Calculated properties

r2SCAN predicts that CaAl₂S₄ (calcium aluminum sulfide) in I422 (remark: without LO-TO splitting) has a highest zone-center phonon of 520 cm⁻¹.
PBEsol predicts that Na₂AuAs (sodium gold arsenide) in Cmcm (remark: without LO-TO splitting) has a highest zone-center phonon of 233 cm⁻¹.